First-principles data

crystal	space group	functional	result
K$_5$AuAs$_2$	R$\bar{3}$m	DFT-HSE06	theoretical direct gap E$_g$,dir 1.524 eV
TiPd2In	Fm-3m	DFT-HSE06	electronic DOS in a window of about ±0.2 eV centered on the Fermi energy 0.674 states/eV per atom; mean Fermi velocity ⟨v$_F$⟩ 3.808 10⁵ m/s; polycrystalline shear modulus in the Voigt-Reuss-Hill approximation 36.82 GPa; Young's modulus (Voigt–Reuss–Hill average) 102.5 GPa; C$_{11}$ 175.7 GPa; C$_{12}$ 147.8 GPa
Ca$_3$AlO	Pm$\bar{3}$m	DFT-r2SCAN	V/N 22.6 Å³ per atom
AgCu$_4$In	F$\bar{4}$3m	DFT-PBEsol	electronic DOS in a window of about ±0.2 eV centered on the Fermi energy 0.378 states/eV per atom; polycrystalline shear modulus in the Voigt-Reuss-Hill approximation 43.68 GPa; Young's modulus (Voigt–Reuss–Hill average) 117.8 GPa; C$_{11}$ 172.6 GPa; C$_{12}$ 108.7 GPa; C$_{44}$ 53.84 GPa